{"compound": "wurtzite AlN doped with Zr (12.5% of cation sites), charge-compensated by cation vacancies (4.17% of cation sites)", "system": "unstressed, one Al₄₀Zr₆N₄₈ SQS, uniform polarity inversion across the flat-layer hexagonal state", "method": "LDA", "remark": "the same calculation in r2SCAN+rVV10 missed its lab check; real films switch at far lower fields", "intrinsic coercive field from the path's steepest slope (forward) [MV/cm]": 17.1, "intrinsic coercive field from the path's steepest slope (backward) [MV/cm]": 16.7}
{"compound": "polar orthorhombic HfO₂ (space group 29) with a cation-site Ti fraction of 6.25%", "system": "(111) film, -3% biaxial strain, Hf₃₀Ti₂O₆₄ SQS cell, homogeneous polarization switching via the tetragonal phase", "method": "r2SCAN", "remark": "the same calculation in r2SCAN+rVV10 missed its lab check; real films switch at far lower fields", "intrinsic coercive field from the path's steepest slope (forward) [MV/cm]": 9.4, "intrinsic coercive field from the path's steepest slope (backward) [MV/cm]": 14.3}
{"compound": "Sc-doped wurtzite GaN with Sc on 33.3% of cation sites", "system": "(0001) film, -1% biaxial strain, Ga₃₂Sc₁₆N₄₈ SQS cell, homogeneous polarization switching via the h-BN-like structure", "method": "r2SCAN+rVV10", "remark": "this method missed its lab check; real films switch at far lower fields", "intrinsic coercive field from the path's steepest slope (forward) [MV/cm]": 29.3, "intrinsic coercive field from the path's steepest slope (backward) [MV/cm]": 29.3}
{"compound": "polar orthorhombic (Pca21) ZrO2 with Sc on 6.25% of the cation sites and compensating vacancies on 1.56% of the O sites", "system": "(001) film at 0% biaxial strain, one quasi-random Zr30Sc2O63 cell, uniform polarization reversal with oxygen crossing the cation planes, through Pbcm", "method": "LDA", "remark": "the same calculation in r2SCAN+rVV10 missed its lab check; real films switch at far lower fields", "intrinsic coercive field from the path's steepest slope (forward) [MV/cm]": 15.9, "intrinsic coercive field from the path's steepest slope (backward) [MV/cm]": 15.5}
{"compound": "Hf₀.₅Zr₀.₅O₂ (polar orthorhombic Pca2₁) doped with Mn on 3.12% of the cation sublattice and charge-balanced by vacancies on 1.56% of O sites", "system": "zero stress, single Zr₁₆Hf₁₅MnO₆₃ SQS, homogeneous polarization switching via the tetragonal phase", "method": "r2SCAN", "remark": "the same calculation in r2SCAN+rVV10 missed its lab check; real films switch at far lower fields", "intrinsic coercive field from the path's steepest slope (forward) [MV/cm]": 11.5, "intrinsic coercive field from the path's steepest slope (backward) [MV/cm]": 10.3}
{"compound": "polar o-phase HfO₂ with Zr on 25% of cation sites, the dopants occupying neighbouring cation planes one after another, perpendicular to the Pca2_1 c axis", "system": "unclamped Hf₂₄Zr₈O₆₄ supercell, homogeneous polarization inversion via centrosymmetric Pbcm, O shifting across the cation planes", "method": "r2SCAN+rVV10", "remark": "this method missed its lab check; real films switch at far lower fields", "intrinsic coercive field from the path's steepest slope (forward) [MV/cm]": 16.5, "intrinsic coercive field from the path's steepest slope (backward) [MV/cm]": 16.5}
{"compound": "polar orthorhombic ZrO₂ whose cation sites are 6.25% La and 3.12% Ce, with 1.56% of the O sites vacant to compensate", "system": "stress-free cell, one SQS of composition Zr₂₉La₂CeO₆₃, uniform +P to -P reversal, polar ↔ spacer layers", "method": "r2SCAN", "remark": "the same calculation in r2SCAN+rVV10 missed its lab check; real films switch at far lower fields", "intrinsic coercive field from the path's steepest slope (forward) [MV/cm]": 6.8, "intrinsic coercive field from the path's steepest slope (backward) [MV/cm]": 5.1}
{"compound": "HfO₂ (polar orthorhombic Pca2₁) doped with Bi on 12.5% of the cation sublattice and charge-balanced by vacancies on 3.12% of O sites", "system": "stress-free cell, one SQS of composition Hf₂₈Bi₄O₆₂, uniform +P to -P reversal, polar ↔ spacer layers", "method": "r2SCAN+rVV10", "remark": "this method missed its lab check; real films switch at far lower fields", "intrinsic coercive field from the path's steepest slope (forward) [MV/cm]": 12.4, "intrinsic coercive field from the path's steepest slope (backward) [MV/cm]": 5.1}